According to r2SCAN, a Nᵢ-Ga(Al) pair in AlN (charge -3, C1 but nearly Cs symmetry) has a bond length N-Al (the shortest at the defect) of 1.786 Å and a net spin moment of 0 μB.